- Ag2K2SeTe [P4mm, #99], +2.4% uniaxial strain along [001], other dimensions held: PBEsol mean distance to the closest neighbouring atom 3.010 angstrom, smallest first-neighbour distance of silver 2.806 angstrom, longest Ag–neighbour distance in the first coordination sphere 2.860 angstrom
- SiGeO4 [Cmmm, #65], on the lattice of TiGeO4: PBE mean distance to the closest neighbouring atom 1.900 angstrom, mean distance d_avg of the 6 nearest atoms from the Si site 1.900 angstrom
- HfNb3O8 [C222, #21], on the lattice of Nb3TiO8: PBEsol mean distance to the closest neighbouring atom 1.978 angstrom, mean distance d_avg of the 6 nearest atoms from the Hf site 2.045 angstrom
- β-GaCo, on the lattice of CoAl: PBE mean distance to the closest neighbouring atom 2.469 angstrom, mean distance d_avg of the 8 nearest atoms from the Ga site 2.469 angstrom
- CdI2-type HfSe2, +1.6% uniaxial strain along [11-20], other dimensions held: PBE+D3(BJ) mean distance to the closest neighbouring atom 2.665 angstrom, smallest first-neighbour distance of hafnium 2.665 angstrom, longest Hf–neighbour distance in the first coordination sphere 2.677 angstrom
- Ta2PbSiGe4 [P-42m], +2% biaxial strain in the (001) plane, other dimensions held: PBE mean distance to the closest neighbouring atom 2.560 angstrom, smallest first-neighbour distance of lead 2.918 angstrom, longest Pb–neighbour distance in the first coordination sphere 2.918 angstrom
- Hf3Si3N8 [R3, #146], on the lattice of Ge3Si3N8: PBE mean distance to the closest neighbouring atom 1.843 angstrom, mean distance d_avg of the 4 nearest atoms from the Hf site 2.070 angstrom
- MoW [Cmmm, #65], +2% biaxial strain in the (010) plane, other dimensions held: PBE mean distance to the closest neighbouring atom 2.768 angstrom, smallest first-neighbour distance of tungsten 2.768 angstrom, longest W–neighbour distance in the first coordination sphere 2.804 angstrom
- AlCr3N [Pm-3m, #221], on the lattice of Cr3GaN: PBEsol mean distance to the closest neighbouring atom 2.045 angstrom, mean distance d_avg of the 12 nearest atoms from the Al site 2.671 angstrom
- TiTaVSi6 [P2], -3% biaxial strain in the (001) plane, other dimensions held: r2SCAN mean distance to the closest neighbouring atom 2.448 angstrom, smallest first-neighbour distance of tantalum 2.531 angstrom, longest Ta–neighbour distance in the first coordination sphere 2.677 angstrom
- AgNi3N [P4/mmm, #123], on the lattice of Mn3AgN: PBEsol mean distance to the closest neighbouring atom 2.084 angstrom, mean distance d_avg of the 2 nearest atoms from the Ni site 1.935 angstrom
- SrLi4Se2I2 [P4/mmm, #123], +1.5% shear strain between [001] and [100]: PBEsol mean distance to the closest neighbouring atom 2.678 angstrom, smallest first-neighbour distance of selenium 2.472 angstrom, longest Se–neighbour distance in the first coordination sphere 2.473 angstrom
- CsLiTa2O6 [P4/mmm], on the lattice of RbLiTa2O6: PBEsol mean distance to the closest neighbouring atom 2.150 angstrom, mean distance d_avg of the 12 nearest atoms from the Cs site 2.849 angstrom
- Mn2P2S3Se3 [Cm, #8], -1.5% biaxial strain in the (001) plane, other dimensions held: rev-vdW-DF2 mean distance to the closest neighbouring atom 2.194 angstrom, smallest first-neighbour distance of phosphorus 2.043 angstrom, longest P–neighbour distance in the first coordination sphere 2.229 angstrom
- Ga2B2N3As [P-6m2, #187], on the lattice of Al2B2N3As: rev-vdW-DF2 mean distance to the closest neighbouring atom 1.791 angstrom, mean distance d_avg of the 3 nearest atoms from the Ga site 1.791 angstrom
- AgNb [Cmmm, #65], on the lattice of MoAg: PBEsol mean distance to the closest neighbouring atom 2.637 angstrom, mean distance d_avg of the 12 nearest atoms from the Nb site 2.830 angstrom
- MoNbTe4 [P-6m2, #187], +3.6% biaxial strain in the (0001) plane, other dimensions held: rev-vdW-DF2 mean distance to the closest neighbouring atom 2.797 angstrom, smallest first-neighbour distance of niobium 2.819 angstrom, longest Nb–neighbour distance in the first coordination sphere 2.819 angstrom
- Sn3Ag5Ni4 [P3m1, #156], on the lattice of Ni4Cu5Sn3: PBEsol mean distance to the closest neighbouring atom 2.495 angstrom, average distance from the Ag site to its first coordination shell 2.728 angstrom
- Sc6YN7 [R-3m, #166], -1.5% biaxial strain in the (0001) plane, other dimensions held: PBEsol mean distance to the closest neighbouring atom 2.235 angstrom, smallest first-neighbour distance of yttrium 2.331 angstrom, longest Y–neighbour distance in the first coordination sphere 2.331 angstrom
- Zn2Hg2S3Te [P3m1, #156], +2.25% shear strain between [1-100] and [0001]: PBE mean distance to the closest neighbouring atom 2.497 angstrom, smallest first-neighbour distance of zinc 2.367 angstrom, longest Zn–neighbour distance in the first coordination sphere 2.677 angstrom
- Ta5Ti3C4 [P3m1, #156], -1.5% uniaxial strain along [0001], other dimensions held: PBEsol mean distance to the closest neighbouring atom 2.267 angstrom, smallest first-neighbour distance of tantalum 2.133 angstrom, longest Ta–neighbour distance in the first coordination sphere 3.044 angstrom
- Sn2NiCo [Pmc21, #26], on the lattice of CoNiGe2: r2SCAN mean distance to the closest neighbouring atom 2.348 angstrom, average distance from the Sn site to its first coordination shell 2.462 angstrom
- Pd4MnMgLi2 [R-3m, #166], -3.6% biaxial strain in the (0001) plane, other dimensions held: PBEsol mean distance to the closest neighbouring atom 2.534 angstrom, smallest first-neighbour distance of magnesium 2.554 angstrom, longest Mg–neighbour distance in the first coordination sphere 2.634 angstrom
- Sn5S3Se7 [Cm, #8], +4.5% shear strain between [010] and [100]: PBE+D3(BJ) mean distance to the closest neighbouring atom 2.650 angstrom, smallest first-neighbour distance of selenium 2.687 angstrom, longest Se–neighbour distance in the first coordination sphere 2.758 angstrom